Computed values

Within r2SCAN, CuGaSi2O6 (space group R3, no. 146) (-2% biaxial strain in the (0001) plane) is found to have an electron band mass of 0.38 m_0. Within HSE06, Ni2CoCuIn8 (space group P422, no. 89) is found to have a mean atomic volume of 18.8 Å3/atom. Within PET-MAD-S 1.6 (machine-learned potential), Ba6SnO8 (space group Fm-3m, no. 225) (+3% biaxial strain in the (001) plane, other dimensions held) is found to have a total energy per atom referenced to zero strain of 19.87 meV/atom and an avg. in-plane stress (+ = tension) of 4.699 GPa. LaCrSi (space group P4/nmm) was studied in MACE-MPA-0 (machine-learned potential), where its formation energy equals -0.35 eV atom⁻¹. Within PBEsol, Sc4AgNi2Mg (space group R-3m, no. 166) is found to have a bulk modulus K of 89 GPa. Within LDA, Ta3NbW2Co2 (space group Pmm2, no. 25) (on the lattice of Ta3NbW2Ru2) is found to have a calculated Eg of 0.00 eV. Within r2SCAN, InGaAsSb (space group P4/mmm, no. 123) (at 0.5 GPa) is found to have a mean atomic volume of 23.5 Å3/atom. Within B1WC, SbGaF6 (space group R-3, no. 148) is found to have a calculated Eg of 5.16 eV. Mo6SnGe (space group P4/mmm, no. 123) was studied in r2SCAN, where its volumetric mass density equals 9.989 g/cc, its average nearest-neighbour interatomic distance equals 2.723 angstrom, its unit-cell edge length a equals 4.367 angstrom, its unit-cell edge length c equals 6.687 angstrom and its average Ge-site bond length (8 nearest neighbors) equals 2.695 angstrom. Zr4HgC2Bi (space group P-6m2, no. 187) was studied in MACE-MPA-0 (machine-learned potential), where its shear modulus (VRH average) equals 58.69 GPa, its Hill Young's modulus EH equals 152.1 GPa, its stiffness matrix element C11 equals 213.5 GPa, its stiffness matrix element C12 equals 94.30 GPa, its stiffness matrix element C13 equals 78.01 GPa and its stiffness matrix element C33 equals 191.9 GPa. Ca2Ge (space group Fm-3m, no. 225) was studied in MACE-MPA-0 (machine-learned potential), where its formation energy equals -0.61 eV atom⁻¹. Within PET-OMat-S (machine-learned potential), Ce4CuIn3 (space group P4/mmm, no. 123) is found to have a shear modulus (VRH average) of 25.29 GPa, a Hill Young's modulus EH of 63.84 GPa, a stiffness matrix element C11 of 49.53 GPa, a stiffness matrix element C12 of 29.92 GPa, a stiffness matrix element C13 of 47.77 GPa and a stiffness matrix element C33 of 108.3 GPa. CSe2 (space group Cmce, no. 64) was studied in r2SCAN+D3(BJ), where its mean atomic volume equals 28.9 Å3/atom. Mg6SnAl (space group P4/mmm, no. 123) (+1.5% biaxial strain in the (100) plane) was studied in LDA, where its density of electronic states g(E) within roughly 0.2 eV on either side of the Fermi level equals 0.425 states/eV per atom. CrAsS4 (space group C2/m, no. 12) (started as C2/m (form 2)) was studied in r2SCAN, where its net magnetization equals 0.43 Bohr magnetons per atom. Ga2Sb4P5As (space group P3m1, no. 156) (on the lattice of Ga2Al4P5As) was studied in PBEsol, where its density of electronic states g(E) within roughly 0.4 eV on either side of the Fermi level equals 0.401 states/eV per atom.